crystal; symmetry; case; functional; remark; result
HfC (hafnium carbide); Fm-3m, No. 225; substitutional Mn on the Hf site; r²SCAN; -; "QTAIM atomic charge q(Mn) 1.28 e; μ(Mn) 2.97 μ_B; Ω_rel -5.5 Å³; minimum Mn-C distance 2.27 Å"
transition state for diffusion of H into the Si-terminated hexagonal MoSi2(10-11) surface; -; H at 1.4 at./nm², between its strongest binding sites 0 to 2.15 Å and 2.15 to 4.3 Å under the surface; rev-vdW-DF2; -; "largest atomic displacement in the host lattice 0.26 Å; lattice distortion energy of the host 0.34 eV"
Si(111)-(2×2) in the adatom/rest-atom reconstruction, adsorbate-free; -; etch step CHF3(g) → CF2 (on 2 Si) + F (on 1 Si) + H (on 1 Si), with the surface's Si-Si parted (CHF3 breaking its C-F bond), 1.54 nm² surface cell; r²SCAN+rVV10; not checked against measurements; "reactant adsorption energy before reaction (negative means binding) -0.28 eV; E(product) − E(separated reactants) -2.89 eV"
SiHCl3* dissociation into SiCl3* and H* on Si-terminated Mo3Si(110) with 14.8 preadsorbed F atoms per nm²; -; surface cell area 1.35 nm²; optB88-vdW//rev-vdW-DF2; "the same calculation in rev-vdW-DF2 missed its lab check on clean surfaces' barriers; the layer has a lower arrangement that the search missed; the surface itself rearranges; counts from the reactant's rearranged layer; the top may be too high, as its layer is in a higher form than the reactant's; may include a further rebuilding of the surface; the barrier may be too low, as DFT didn't follow the whole path"; transition-state energy relative to the gas-phase reactant 1.12 eV
amorphous In-Ga-Zn-O (In:Ga:Zn = 1:3:6); -; "O atom (bonded to 1 In, 1 Ga and 2 Zn; 3.54 Å from the defect) at interstitial H (charge -1; as a hydroxyl; nearest metals Ga at 2.5 Å, Zn at 2.5 Å, In at 3.0 Å, In at 3.0 Å and Ga at 3.0 Å)"; HSE06 on r²SCAN geometries; "such values missed their lab check; a learned potential made the glass; it may ionize in a larger cell; metals trap two of the electrons, and in HSE06 such forms are almost never as stable as charge +1; the sign means little, as η is near 1"; ¹⁷O quadrupole coupling C_Q (eQV_zz/h) 4.70 MHz
biaxially strained H-covered Si(001)-(2×1), ε = +1.5%; -; neutral Te atom on Si's site, 2.44 nm² surface cell; HSE06-D3(BJ)//r²SCAN+rVV10; "r2SCAN+rVV10 missed its lab check; includes a rearrangement of the surface; its electronic state is in doubt"; E(layer 3, under a dimer row) − E(layer 9) -0.18 eV
2H-aluminum nitride; -; substitutional Sc on the Al site neighboring the N self-interstitial, charge 0, spin 1/2, about Cs symmetry, nucleus: Al with 4 N at 1.87 to 1.90 Å, 4.49 Å from the atom with the most spin, mean of 2 alike; r²SCAN on HSE06 geometries; -; "²⁷Al C_Q 2.08 MHz; integrated spin magnetization in the atom's Voronoi volume 0.006 electrons"
HfZrO4; Pc; C on O's site next to Y on Zr's site, polar orthorhombic phase, Hf and Zr in alternate (001) planes, charge +2, spin 1/2, on the O site with 2 Hf and 2 Zr at a mean 2.19 Å, about C1 symmetry, nucleus: O with 1 Zr at 2.09 Å, 2 Hf at 2.11 to 2.29 Å and 1 Y at 2.35 Å, 2.77 Å from the atom with the most spin; HSE; -; "¹⁷O A_iso -13.7 MHz; anisotropic ¹⁷O hyperfine coupling constant b (A∥ = a + 2b) -4.91 MHz; oxygen-17 quadrupole coupling constant (QCC) -1.35 MHz; asymmetry of the EFG tensor 0.43; integrated spin magnetization in the atom's Voronoi volume 0.034 electrons; s-projected spin magnetization within the atom's PAW sphere 0.002 electrons"
corundum (aluminum oxide); -; substitutional Ag on the Al site, charge -1, spin 1/2, about C1 symmetry, nucleus: O with 3 Al at 1.79 to 1.92 Å and 1 Ag at 2.31 Å, 2.31 Å from the atom with the most spin; HSE; -; "¹⁷O A_iso -3.74 MHz; anisotropic ¹⁷O hyperfine coupling constant b (A∥ = a + 2b) -3.62 MHz; oxygen-17 quadrupole coupling constant (QCC) 2.87 MHz; asymmetry of the EFG tensor 0.68; integrated spin magnetization in the atom's Voronoi volume 0.016 electrons; s-projected spin magnetization within the atom's PAW sphere 0.001 electrons"
amorphous In-Ga-Zn-O (In:Ga:Zn = 3:1:1); -; "In atom (bonded to 6 O; 3.21 Å from the defect) at an O vacancy (charge +2; the missing O was bonded to 2 In and 1 Ga; nearest metals Ga at 1.7 Å, In at 2.1 Å, In at 2.3 Å, In at 3.2 Å and Ga at 3.3 Å)"; r²SCAN; "such values missed their lab check, which had only other elements; a learned potential made the glass"; "QCC C_Q for In-115 -99 MHz; asymmetry η_Q of the quadrupole coupling tensor 0.76"
indium gallium oxide (amorphous, 3 In per 1 Ga); -; "In atom (bonded to 5 O; to 7 O without the defect; 2.69 Å from the defect) at an O vacancy (charge +2; the missing O was bonded to 4 In; nearest metals In at 2.2 Å, In at 2.4 Å, In at 2.7 Å, In at 2.7 Å and In at 3.3 Å)"; r²SCAN; "not checked against measurements; a learned potential made the glass; includes a lasting rearrangement of the glass; without the cell's charged background, about 0.2 eV higher per unit of positive charge; with the core hole its sign may differ"; "initial-state ΔBE(In 1s) vs. the In mean in the defect-free film 0.23 eV; initial-state indium 1s core-electron binding energy minus that of the same atom without the defect 0.05 eV"
O vacancy with 2 of its neighboring O swapped for 2 N, near the a-HfO2/a-SiO2 interface; -; at a depth of 1.2 Å in amorphous HfO2 from interface 1; HISS; "one site in one model; involves a charge at which two N have bonded as N2 or its anion; the defect moves or rebonds away from this site; an unsure charge correction; the same calculation in HSE06 missed its lab check"; E_t − E_v (+6/+5), a-HfO2 2.09 eV